DFT-HSE06 predicts that cubic perovskite barium stannate has a net spin moment of 0.0 μ_B/atom.